Simulation summary

corundum-type In2O3, (0001)-oriented surface, 14.8 Å thick | PBE0@PBE | ionisation energy: 7.91 eV [experiment: In2O3 (Ia-3): ionisation energy = 8.15 eV]